First-principles data

gray antimony (Sb), (0001) plane strained biaxially by -1.5%; DFT-PBE; strain energy Es: 3.773 meV/atom; direction-averaged in-plane stress σip (positive for tension): -1.199 GPa
HfTe₂ (hafnium ditelluride) (space group P3̄m1), uniaxial [0001] strain of +2.4%, laterally clamped; rev-vdW-DF2; average DOS within approximately ±0.2 eV of the Fermi level: 0.238 states/eV per atom; average Fermi velocity: 4.276 10⁵ m/s; strain energy Es: 1.590 meV/atom; uniaxial stress (tension positive): 0.676 GPa
Ru₇Pt₃ (space group Amm2), +2.4% uniaxial deformation along [001]; DFT-PBEsol; mean atomic volume: 14.0 Å³/atom
BiScO₃ (bismuth scandate) (space group R3c); WC; heat of formation: -2.58 eV per atom
Ge₂STe (space group Pm), (100) plane strained biaxially by +0.8%; DFT-PBE; mean atomic volume: 26.5 Å³/atom
CaAl₂Ge₂ (space group P3̄m1); DFT-PBE; average DOS within approximately ±0.2 eV of the Fermi level: 0.109 states/eV per atom
Ni₃Al (trinickel aluminide) (space group Fm3̄m); DFT-PBEsol; unit cell dimension a: 5.596 Å; ρ: 7.696 g/cm^3; average nearest-neighbor distance: 2.423 Å; shortest Al–X distance (X in the first shell): 2.423 Å; d_max from Al to its first coordination shell: 2.423 Å; vs lab value: Ni3Al (Pm-3m): density = 7.5 g/cm³
GaBSb₂ (space group P4̄m2); DFT-PBEsol; mean atomic volume: 23.4 Å³/atom
Zn₆S₅Te (space group P3m1); AM05; mean atomic volume: 20.6 Å³/atom
In₂AlAs₃ (space group I4̄m2), uniaxial [110] strain of -3%, laterally clamped; DFT (r2SCAN); frequency of the lowest Γ-point optical mode (negative values denote imaginary frequencies): 50.79 cm⁻¹
CsKMgSe₂ (space group P4̄m2), fixed CsKMgTe₂ cell; PBEsol+SOC; theoretical smallest direct gap: 1.040 eV
Ga₄N₃Sb (space group P3m1); DFT (LDA); mean atomic volume: 14.8 Å³/atom
CoPd₃Ge₂Si₂ (space group Pm); PW91 (remark: doubtful: it includes the strain energy of another functional's geometry); heat of formation: -0.43 eV per atom
ZrMoGeSi₃ (space group Amm2); DFT-PBEsol; unit cell dimension a: 4.646 Å; b-axis length: 4.692 Å; cell parameter along the c axis: 8.294 Å; ρ: 6.320 g/cm^3; average nearest-neighbor distance: 2.692 Å; shortest Mo–X distance (X in the first shell): 2.696 Å
Pd₃AlPb₂Br₂ (space group Imm2), at 4.5 gigapascals; DFT (LDA); mean atomic volume: 20.5 Å³/atom
Ga₄Al₃N₇ (space group R3m); PET-MAD-S 1.6 (machine-learned potential); heat of formation: -1.08 eV per atom
Sb₂SSeI₂, free-standing 2D crystal, strained -3% along both in-plane axes; PBEsol+D3(BJ); me*: 0.57 m_e
Au3CuBi4 (space group P2/m); PET-MAD-S 1.6 (machine-learned potential); bulk modulus K: 78 GPa
WNbTe₄, free-standing 2D crystal; rSCAN; average DOS within approximately ±0.2 eV of the Fermi level: 0.336 states/eV per atom
BaSrO₂ (space group R3̄m), (0001) plane strained biaxially by -3%; DFT-PBE; strain energy Es: 17.63 meV/atom; direction-averaged in-plane stress σip (positive for tension): -4.806 GPa
AgCuS (space group Pnma); WC; mh* (harmonic average over directions): 0.528 m_e
ZrTi₃O₈ (space group P2/m), (010) plane strained biaxially by -2%; DFT-PBEsol; mean atomic volume: 10.6 Å³/atom
Ba₂ZrTiO₆ (space group P4/mmm), initialized in orthorhombic Pmm2; DFT-PBEsol; theoretical smallest direct gap: 2.266 eV
ZrO2 (space group P42/nmc); PET-OMAD-S (machine-learned potential); frequency of the lowest Γ-point optical mode (negative values denote imaginary frequencies): 120.4 cm⁻¹